compound; symmetry; method; incompressibility [GPa]; experiment
sodium platinum fluoride Na2PtF6; P321, #150; r2SCAN meta-GGA; 34; -
tetragonal garnet CaGeO3; -; r2SCAN meta-GGA; 129; bulk modulus 124 GPa (garnet)
Pr-Rh-In compound PrRhIn; P-62m, #189; r2SCAN meta-GGA; 96; -
C14H8ClCuN5O4; Cc; r²SCAN+rVV10; 17; -
Ca2B8O13(OH)2; P-1, #2; r2SCAN meta-GGA; 62; -
Ni-Rh-Ga compound NiRh6Ga; C2/m, #12; r2SCAN meta-GGA; 248; -
potassium platinum bromide K2PtBr4; P4/mmm, #123; r²SCAN+rVV10; 15; -
EuB5O7F3; Cmc21; r2SCAN meta-GGA; 38; -
Ca-Pd-Sn compound Ca3Pd3Sn; Cmcm, #63; r2SCAN meta-GGA; 60; -
CaB2S4; Cccm, #66; r2SCAN meta-GGA; 54; -
Ti3V3Ir2; Pmm2; r2SCAN meta-GGA; 208; -
nickel iridium sulfide NiIrS4; P21/c, #14; r2SCAN meta-GGA; 122; -